Computed values

[transition-state theory on r²SCAN+rVV10] non-crystalline HfO2 with 6.7 surface OH groups per square nanometer, reaction O-[C8H11O2Si]* + Hf(NMe2)4 → O-Hf(NMe2)3* + [C8H11O2Si]NMe2* (Hf(NMe2)4 = tetrakis(dimethylamido)hafnium) at a full inhibitor layer of trimethoxy(phenyl)silane (bound by SiPh(OMe)3 + H* → SiC8H11O2* + CH4O; 2.5 per nm²), less one molecule per cell,, 1.19 nm² supercell, gas pressure 10 Pa (remark: not checked against measurements; an unconfirmed saddle; one patch of a glass that a learned potential made; the product can fall back, so it assumes a further step that takes 1 s; the reference layer relaxed to a lower form; with estimated vibrations): log10 of the net rate per site in s⁻¹, ignoring competing reactions (150 °C) = -22.9, log10 of the net rate per site in s⁻¹, ignoring competing reactions (250 °C) = -22.5, log10 of the net rate per site in s⁻¹, ignoring competing reactions (350 °C) = -22.3
[r²SCAN with a full core hole] amorphous indium gallium zinc oxide with an atomic ratio of In:Ga:Zn = 2:1:1, O atom (neighbours Zn at 2.00 Å (which has 5 O), Zn at 2.03 Å (4 O), In at 2.11 Å (5 O), In at 2.19 Å (5 O)), pristine structure from quench run 4, 1 eV line broadening, absolute energy scale set by the measured peak of ZnO (remark: such values missed their lab check; a learned potential made the glass): onset of the O K-edge absorption (where the cross-section reaches 0.25 Mb) = 531.36 eV, centroid of the O K-edge absorption (over 528 to 548 eV) = 538.67 eV, peak energy of the O K-edge absorption (1st of 4 peaks) = 533.2 eV, peak energy of the O K-edge absorption (2nd of 4 peaks) = 534.8 eV, peak energy of the O K-edge absorption (3rd of 4 peaks) = 539.6 eV, peak energy of the O K-edge absorption (4th of 4 peaks) = 543.5 eV
[binary-encounter-Bethe (BEB) theory on Hartree-Fock orbitals with an ωB97M-V threshold] gaseous TiMeCl3, name: trichloro(methyl)titanium (remark: not checked against measurements; Hartree-Fock's electronic state may differ from DFT's): peak total electron-impact ionization cross section = 15.1 Å², electron energy at the peak of the ionization cross section = 73 eV
[DFT (LDA)] layered hexagonal (held flat) AlN with B on 16.7% of the cation sites, with the dopants filling adjacent basal planes in turn, stress-free, Al40B8N48 cell (remark: not checked against measurements): energy relative to the wurtzite phase = 336.9 meV per formula unit
[r²SCAN-D4//ωB97X-D3(BJ)] process FeCl2(CO)2(g) + e⁻ → FeCl(CO)2(g) + Cl⁺(g) + 2e⁻ (remark: not checked against measurements; a ground state's spin is unsure): thermochemical threshold energy at 0 K = 16.12 eV
[DFT-PBEsol] anatase TiO2 co-doped with 2 Al substituting for Ti and 2 interstitial Li per 8 formula units, most stable configuration found, cell and ions fully relaxed, P-4m2 symmetry, ideal anatase axes (a ≤ b), single-domain response at fixed strain, T = 0 K (remark: the same calculation in r2SCAN+rVV10 missed its lab check): permittivity between fields of ±1 MV/cm (along b) = 79.2, polarization induced by 1 MV/cm (along b) = 6.92 μC/cm², energy density stored at 1 MV/cm (along b) = 2.88 J/cm³
[DFT-r2SCAN] amorphous indium gallium zinc oxide with an atomic ratio of In:Ga:Zn = 1:1:2, O atom (bonded to 1 In, 2 Ga and 1 Zn; 3.41 Å from the defect) at an O vacancy (charge 0; the missing O was bonded to 2 In and 1 Ga; nearest metals In at 2.0 Å, In at 2.4 Å, Ga at 2.6 Å, Zn at 3.1 Å and In at 3.8 Å) (remark: not checked against measurements; a learned potential made the glass; with the core hole its sign may differ): initial-state O 1s binding-energy shift (relative to its element's mean in the defect-free film) = 0.73 eV, initial-state O 1s binding-energy shift (relative to the same atom without the defect) = 0.14 eV
[r²SCAN-D4//ωB97X-D3(BJ)] the gas-phase dissociative electron attachment e⁻ + Si(nPr)Cl → Si(nPr)⁻ + Cl (remark: not checked against measurements): thermochemical threshold energy at 0 K = 3.43 eV
[harmonic transition-state theory on r²SCAN+rVV10//rev-vdW-DF2] reaction Al(C2H5)2(dmap)* → Al(C2H5)2* + dmap* on Al/Ni-terminated NiAl(110), dmap: 1-dimethylamino-2-propoxide (remark: the same calculation in rev-vdW-DF2 missed its lab check on barriers): log10 of the forward rate constant in s⁻¹ (200 °C) = 3.7, log10 of the forward rate constant in s⁻¹ (300 °C) = 5.4, log10 of the forward rate constant in s⁻¹ (400 °C) = 6.6, log10 of the backward rate constant in s⁻¹ (300 °C, per site at unit coverages) = 7.5, log10 of the reaction probability per collision from the gas (300 °C) = 0.0
[DFT-HSE06] wurtzite BeO (space group P6_3mc), Li interstitial (remark: a lower state may be missing; this method missed its lab check on levels): zero phonon line (hole capture at charge 0) = 8.53 eV, relaxation energy (hole capture at charge 0) = 2.94 eV, mean phonon energy (hole capture at charge 0) = 93 meV, lower bound on the Huang Rhys factor (hole capture at charge 0) = 31.7, classical barrier to nonradiative capture (hole capture at charge 0) = 2.66 eV, emission peak if radiative (hole capture at charge 0) = 5.59 eV
[rev-vdW-DF2] reaction MoH(EtCp)2* → Mo(EtCp)2* + H* on Mo(110) (remark: this method missed its lab check): activation barrier from the adsorbed reactant = 0.12 eV
[ωB97X-D3(BJ)] gaseous Al(O2CH)3⁺, doublet, rearranged, cation of: tris(formato)aluminium: Hirshfeld charge on the Al atom = 0.67 e, Hirshfeld spin population on the Al atom = 0.00
[RPBE] RuAl (space group Pm-3m), vacancy-mediated Al self-diffusion jump, migration path of 2.98 Å, initial-to-final site vector (1, 0, 0) in crystal coordinates (remark: not checked against measurements; not relaxed in its magnetic state): energy barrier = 2.13 eV
[RPBE//rev-vdW-DF2] an adlayer of Cp on Sc/Si-terminated ScSi(010) (axes c < a < b), 1.6 nm² cell (remark: not checked against measurements; at best metastable in rev-vdW-DF2; a forced packing, past saturation): mean formation energy per adsorbate (6.9 per nm², against CH4(g) and H2(g)) = 8.05 eV
[ωB97X-D3(BJ)] the reactant complex of the gas-phase reaction HfI4 + Si(OH)(CH3)(OSiH3)2 → Hf(OSi(CH3)(OSiH3)2)I3 + HI, singlet; second reactant: a molecular model of a silanol beside a methyl; surface modeled: a low-k organosilicate: H-I distance (bond that the reaction forms) = 2.70 Å, H-I Mayer bond order (bond that the reaction forms) = 0.06
[PBEsol at r²SCAN's lattice] quartz (SiO2) (space group P3_221), Al-S pair (Al(Si)–S(O)), charge 0, C1 symmetry, atom: the defect's Al, with 3 O and 1 S as neighbours: single-atom (Einstein) wavenumber (stiffest axis, with all other atoms held) = 621 cm-1
[r²SCAN-D4//ωB97X-D3(BJ)] vapor-phase elimination of atomic H from SbHF to give SbF (remark: not checked against measurements): bond dissociation energy at 0 K = 2.53 eV
[CCSD(T)//ωB97X-D3(BJ)] formation of the TaO⁺/H⁻ ion pair in electron collisions with free Ta(O)H molecules (remark: not checked against measurements; a ground state's spin is unsure): thermochemical threshold energy at 0 K = 9.64 eV
[HSE06 on r²SCAN geometries] a-InGaZnO4 (cooling rate 270 K/ps), Ga atom (bonded to 4 O; 3.91 Å from the defect) at an O vacancy holding one H (charge -1; as H on metal; the missing O was bonded to 2 In, 1 Ga and 1 Zn; nearest metals Ga at 1.8 Å, Zn at 1.9 Å, In at 2.3 Å, In at 3.5 Å and In at 3.6 Å) (remark: such values missed their lab check; a learned potential made the glass; metals trap two of the electrons, and in HSE06 such forms are almost never as stable as charge +1; includes a lasting rearrangement of the glass): quadrupole coupling C_Q of ⁷¹Ga = 18.5 MHz
[DFT (LDA)] m-phase ZrO2 (P21/c), La dopant at 6.25% of cation sites, O vacancies at 1.56% (charge-compensating) and 1.56% (uncompensated) of O sites, stress-free, Zr30La2O62 SQS supercell, one configuration (remark: not checked against measurements): shortest edge of the pseudocubic cell = 5.095 Å, middle edge of the pseudocubic cell = 5.210 Å, longest edge of the pseudocubic cell = 5.246 Å
[DFT-r2SCAN] sinoite (Si2ON2), Nb replacing Si: Bader charge of the Nb atom (defect charge +1) = 2.57 e, Bader charge of the Nb atom (defect charge 0) = 2.24 e, Bader charge of the Nb atom (defect charge -1) = 1.87 e, Bader charge of the Nb atom (defect charge -2) = 1.92 e
[PBE0-D3(BJ)] gas-phase reaction Si(OH)(OtBu)3 + HF → SiF(OH)(OtBu)2 + tBuOH (remark: not checked against measurements): reaction enthalpy at 298 K = -33.9 kJ/mol, reaction entropy at 298 K and 1 bar = 55 J/(mol K)
[PBEsol (partly with r²SCAN force constants) + T-matrix and Boltzmann transport] cubic diamond (C), substitutional Al, [defect] = 1×10²⁰ cm⁻³, q = -1, ignoring scattering from mobile carriers (remark: the same calculation in r2SCAN missed its lab check on dopants that give free carriers): lattice thermal conductivity at 300 K (with only the defect's mass change) = 1110 W/(m K), lattice thermal conductivity at 300 K (with only the defect's force-constant change) = 947 W/(m K)
[DFT (LDA)] wurtzite Al0.67Sc0.33N with B on 8.33% of the cation sites, (0001) film at +2% biaxial strain, one quasi-random Al28Sc16B4N48 cell (remark: the same calculation in r2SCAN+rVV10 missed its lab check): electromechanical coupling kt² = 34.6 %